According to PBEsol, F3 Li1 V1 [No. 194] (remark: not the ground state) has a largest atomic spin magnetic moment of 2.190 μB.
According to PBEsol, Cd1 S2 Zn1 [No. 156] has an a-axis lattice constant of 3.937 angstrom, a lattice constant c of 6.532 angstrom, a ρ of 4.581 g/cm^3, an avg. NN distance r$_{NN}$ of 2.373 angstrom, a d$_{min}$(Zn–first shell) of 2.315 angstrom and a longest Zn bond length in the first coordination shell of 2.379 angstrom.
At the LDA level, Br4 Cl2 Cs2 Sn1 [No. 139] shows a calculated lowest direct bandgap of 1.106 eV.
At the BLYP level, CuCr4VS8 [F-43m] (remark: not the ground state) shows a largest atomic spin magnetic moment of 2.952 μB.
In the lab, Ti (P63/mmc) shows a density of 4540 kg/m³ (at STP). In the lab, Ti (fcc, Fm-3m) shows a = 4.116 Å (film, nanostructure, nanocrystalline, ECR plasma sputtered on NaCl, X-ray and electron diffraction). According to PBEsol, Ti [Fm-3m] has an a-axis lattice constant of 4.054 angstrom, a ρ of 4.771 g/cm^3, an avg. NN distance r$_{NN}$ of 2.867 angstrom, a d$_{min}$(Ti–first shell) of 2.867 angstrom and a longest Ti bond length in the first coordination shell of 2.867 angstrom.
According to SevenNet-0 (machine-learned potential), Sb2S2Te [I4/mmm] (at 2 GPa) has an average volume per atom of 25 Å^3/atom.
At the PBE level, Al1 Ga1 In2 S6 [No. 8] shows a m$_{e}$* of 0.17 mₑ.
At the PBEsol level, Ga1 In1 O3 [No. 161] (+1.6% uniaxial strain along [11-20]) (remark: without LO-TO splitting) shows a highest optical phonon frequency at Γ of 626 cm^-1.
In experiments on GaAs (cubic, F-43m), the band gap is 1.42 eV (direct). At the GW (G₀W₀@PBE) level, wurtzite gallium arsenide [No. 186] shows a calculated band gap of 1.3 eV.
According to HSE06@PBE, Li2 Nb1 O6 Ta1 [No. 148] (at 9 GPa) has a calculated lowest direct bandgap of 4.978 eV.
At the HSE06@PBE level, CaMg2Bi2 [P-3m1] (+1% biaxial strain in the (0001) plane) shows a calculated band gap of 1.0 eV.
According to r2SCAN+rVV10, In3 Zr1 [No. 221] has a ν$_{VRH}$ of 0.383, a longitudinal acoustic velocity (polycrystalline average) of 3.730 km s⁻¹, a transverse sound velocity v$_{t}$ of the polycrystalline aggregate of 1.627 km s⁻¹ and a Debye temperature Θ$_{D}$ from the average sound velocity of 194.8 K.